{"compound": "adsorbed BCl3 on bare Cu(100)", "system": "coverage 0.99 per nm², intact", "method": "vdW-DF2", "shortest bond from adsorbate B to surface Cu [Å]": 2.35}